Computed values

[DFT-r2SCAN] Li4BN2(N3) (P2/m) (remark: without LO-TO splitting): highest Γ-point phonon frequency = 2173 1/cm